Calculated properties

r²SCAN+rVV10 predicts that RbPbI3 (Pnma) has a bulk modulus of 15 GPa.
r²SCAN+U predicts that tetragonal Cu3Fe8AlO16 (P-4m2, No. 115) has a bulk modulus of 177 GPa.
r2SCAN gives tetragonal TiMn3C (P4/nmm, No. 129) a bulk modulus of 111 GPa.
r2SCAN predicts that VCr2B4 (Immm) has a bulk modulus of 226 GPa.
r²SCAN+U gives orthorhombic Mg2VO3 (Ibam, No. 72) a bulk modulus of 173 GPa.
r2SCAN gives Ba2PbWO6 (Fm-3m) a bulk modulus of 115 GPa.
r2SCAN predicts that orthorhombic Th2OsS (Cmcm, No. 63) has a bulk modulus of 118 GPa.
r2SCAN predicts that monoclinic Nb2V3Sb4 (C2/m, No. 12) has a bulk modulus of 76 GPa.
r2SCAN predicts that trigonal Ti4Co3Pd9 (P-3m1, No. 164) has a bulk modulus of 189 GPa.
r2SCAN gives monoclinic Ti3VFe4Sb4 (Pm, No. 6) a bulk modulus of 94 GPa.
r2SCAN predicts that Fe3Sc5O12 (P-6m2) has a bulk modulus of 187 GPa.
r2SCAN gives Mn2C (Pbcn) a bulk modulus of 157 GPa.